Simulation summary

PET-OMAD-S (machine-learned potential) gives potassium telluride (K2Te) [Fm-3m] a longitudinal speed of sound in a polycrystal of 2.896 km/s, a transverse speed of sound in a polycrystal of 1.607 km/s and an elastic Debye temperature of 150.8 K.

As measured, unstrained AlAs (F-43m) has a longitudinal speed of sound of 5.7 km/s (approximate, derived from GaAs/AlAs superlattice line frequencies with elastic model, along growth axis, Raman folded acoustic phonons). As measured, unstrained AlAs (sphalerite, F-43m) has a Debye temperature of 417 K. GGA-PBEsol predicts that zinc-blende AlAs [F-43m] (-1.5% biaxial strain in the (001) plane) has a longitudinal speed of sound in a polycrystal of 5.871 km/s, a transverse speed of sound in a polycrystal of 3.248 km/s and an elastic Debye temperature of 381.8 K.